Simulation summary

r²SCAN run on ScSi₂ (Cmcm) finished: density = 3.327 g/cm³, mean distance to the nearest neighbour = 2.571 Å, lattice constant a = 3.740 Å, lattice constant b = 14.71 Å, lattice constant c = 3.669 Å, mean distance from the Sc site to its 10 nearest neighbours = 2.818 Å
PBEsol run on InGaN₂ (Pmn2₁) finished: formation energy = -0.3 eV per atom
HSE06 run on PtCaSiGe₂ (I4mm), biaxial ε∥ = -1.2%, (110) plane finished: lowest optical phonon at the zone centre (negative if imaginary) = 104.7 cm⁻¹
PBEsol run on AlFe₄VSi₂ (R-3m), biaxial ε∥ = -1.5%, (10-10) plane (remark: without LO-TO splitting) finished: highest zone-center phonon = 411 cm⁻¹
r²SCAN run on Li2HgSiSe4 (I-4) finished: lowest optical phonon at the zone centre (negative if imaginary) = 43.12 cm⁻¹
PET-OMat-S (machine-learned potential) run on CaEu2La3Zn3In3 (Imm2) finished: bulk modulus = 38 GPa
SevenNet-0 (machine-learned potential) run on Co₄TiSc (F-43m) finished: lowest optical phonon at the zone centre (negative if imaginary) = 106.1 cm⁻¹
r²SCAN run on Ti₅MoC₄Si₂ (P3m1) finished: density of states within about 0.4 eV of the Fermi level = 0.302 states/eV per atom
HSE06 run on Ti3S5Se (Cm) (remark: doubtful) finished: computed band gap = 0.4 eV
r2SCAN+rVV10 run on Fr₆Te₂SeS (P3) finished: volume = 48 Å³ per atom
HSE06 run on Al₃Ga₂P₄As (Imm2), at 4 GPa finished: computed smallest direct gap = 2.188 eV
r²SCAN run on Bi₃Al₃Cd₂ZnS₃ (Cm) finished: lowest optical phonon at the zone centre (negative if imaginary) = 41.74 cm⁻¹
r²SCAN run on Al₂InN₃ (P-3m1), under uniaxial strain of +1.6% in the [11-20] direction finished: energy relative to the unstrained cell = 2.841 meV/atom, uniaxial stress, positive in tension = 5.987 GPa
HSE06 run on NbZrAs (I4/mmm), fixed ZrNbSb cell finished: lowest optical phonon at the zone centre (negative if imaginary) = 94.02 cm⁻¹
optPBE-vdW run on Ti₂SiSn (I-4m2) finished: formation energy = -0.3 eV per atom
LDA run on WMoS₆ (C2/m) finished: volume = 18 Å³ per atom
rMS-RPBEl run on Tl₄SiGe₃P₄ (Cm) finished: formation energy = 0.2 eV per atom
PBE0+SOC run on Sn₃In₃SrBa₂H₃ (R3) finished: volume = 26 Å³ per atom
PBEsol run on Mg2HgZn2Te5 (R3m), +4.5% shear strain between [0001] and [11-20] finished: energy relative to the unstrained cell = 2.426 meV/atom, shear stress = 0.552 GPa
r2SCAN-L run on stannite Zn2CuInS4 (I-42m) finished: formation energy = -0.8 eV per atom
HSE06 run on NiYB₂ (Amm2) finished: formation energy = -0.3 eV per atom
r2SCAN+rVV10 run on ZnBeAt₄ (C2) (remark: doubtful: it includes the strain energy of another functional's geometry) finished: energy of mixing from BeAt2 and ZnAt2 in the Ibam structure = 7.144 meV/atom
r²SCAN run on SnRaNa₂Se₄ (I-42m) finished: volume = 31 Å³ per atom
r2SCAN+D3(BJ)-ATM+SOC run on Ti3VC3N (Amm2) finished: computed band gap = 0.0 eV
PBEsol run on Ir₃Mn (P4/mmm) (remark: not the ground state) finished: volume = 13 Å³ per atom
r²SCAN run on AlFeRh₂ (P4/mmm) finished: magnetic moment = 1.1 μB per atom
M06-SX run on Se₂Br (C2/m), fixed Se₂Cl cell finished: computed smallest direct gap = 2.102 eV
r²SCAN run on K2Ca2I5Br (Amm2) finished: hole mass (harmonic mean over directions) = 1.009 m_e, highest zone-centre vibration of the computed cell = 195.9 cm⁻¹, energy of mixing from KCaBr3 and KCaI3 in the Cmcm structure = -1.890 meV/atom
r²SCAN run on GeAlGaO₄ (Cc) finished: formation energy = -2.2 eV per atom
r²SCAN run on Al₂CsKSi₂ (P4mm) finished: volume = 28 Å³ per atom
r2SCAN+SOC run on Sn₄SiGe₅ (R3m) finished: volume = 27 Å³ per atom
HSE06 run on MgTiAgIn (P4mm) finished: computed band gap = 0.0 eV